Calculated properties

According to r²SCAN+U, Ba2La2CoTe2O12 (R-3) has an rms thermal displacement of Ba atoms parallel to c at 298 K of 0.095 Å, an rms thermal displacement of Ba atoms normal to the c axis at 298 K of 0.085 Å, an rms thermal displacement of La atoms parallel to c at 298 K of 0.072 Å, an rms thermal displacement of La atoms normal to the c axis at 298 K of 0.073 Å, an rms thermal displacement of Co atoms parallel to c at 298 K of 0.077 Å and an rms thermal displacement of Co atoms normal to the c axis at 298 K of 0.068 Å.

According to r²SCAN+rVV10, LiCaBi (Pnma) has a √⟨u_a²⟩ of Li at 298 K of 0.156 Å, a root-mean-square displacement of lithium atoms along b at 298 K of 0.126 Å, an rms thermal displacement of Li atoms parallel to c at 298 K of 0.127 Å, a √⟨u_a²⟩ of Ca at 298 K of 0.106 Å, a root-mean-square displacement of calcium atoms along b at 298 K of 0.110 Å and an rms thermal displacement of Ca atoms parallel to c at 298 K of 0.119 Å.

According to r²SCAN, Zr2FePdSb2 (I-42d) has an rms thermal displacement of Sb atoms parallel to c at 298 K of 0.065 Å and an rms thermal displacement of Sb atoms normal to the c axis at 298 K of 0.066 Å.

According to r²SCAN+rVV10, AgCdInS3 (Cm) has a √⟨u_a²⟩ of In at 298 K of 0.136 Å, a root-mean-square displacement of indium atoms along b at 298 K of 0.122 Å, an rms thermal displacement of In atoms parallel to c at 298 K of 0.140 Å, a √⟨u_a²⟩ of S at 298 K of 0.139 Å, a root-mean-square displacement of sulfur atoms along b at 298 K of 0.144 Å and an rms thermal displacement of S atoms parallel to c at 298 K of 0.141 Å.